Calculated properties

## GaAl3AsPSb2 [Cm]
HSE06 results
formation energy per atom: -0.4 eV/atom

## Nb4Ru5Ir [P-1]
HSE06 results
remark: doubtful: it includes the strain energy of another functional's geometry
formation energy per atom: -0.4 eV/atom

## CrAlSe3 [Cmc21]
r2SCAN+rVV10 results
formation energy per atom: -0.9 eV/atom

## Ca3Cu2O4Br2 [I4/mmm]
MACE-MPA-0 (machine-learned potential) results
remark: doubtful: it includes the strain energy of another functional's geometry
formation energy per atom: -2.0 eV/atom

## CuAl2-type In2Cu
r2SCAN+D3(BJ) results
remark: doubtful: it includes the strain energy of another functional's geometry
formation energy per atom: 0.0 eV/atom

## K4SrCd3Bi4 [I-42m]
PET-OMAD-S (machine-learned potential) results
formation energy per atom: -0.4 eV/atom

## Ta4Mo3 [C2/m]
optB86b-vdW results
remark: doubtful: it includes the strain energy of another functional's geometry
formation energy per atom: -0.2 eV/atom

## Zr5Al [P-62m]
RPA@r2SCAN results
formation energy per atom: -0.1 eV/atom